Calculated properties

rock-salt ZnO
functional: HSE
theoretical widest gap near the Fermi level: 2.744 eV
theoretical gap between filled and empty levels: 2.744 eV
expt.: ZnO (wurtzite, P63mc): band gap 3.2 eV

Sr4N2BrI (No. 166), carbon on the nitrogen site (C_N), site fraction 1/8
functional: HSE
remark: doubtful
theoretical widest gap near the Fermi level: 1.417 eV

CuLi4NBr2 (No. 71), tellurium on the bromine site (Te_Br), site fraction 1/10
functional: HSE
theoretical widest gap near the Fermi level: 2.298 eV
theoretical gap between filled and empty levels: 0.000 eV
net spin moment of the cell: 1 μB
largest spin moment on one atom: 0.122 μB

Zn2SrK2S4 (No. 12), oxygen on the sulfur site (O_S) (3-fold site), site fraction 1/24
functional: HSEsol
theoretical widest gap near the Fermi level: 2.967 eV
theoretical gap between filled and empty levels: 2.967 eV